DFT results

When InTi₈Sn₇F₄₈ (space group Cmmm) is calculated with r²SCAN, the mean atomic volume is 18.8 Å³ per atom.

We ran r²SCAN+U+rVV10 on MoSi2O7 (space group P2/c) and found that its magnetic moment per atom is 0.00 μ_B/atom.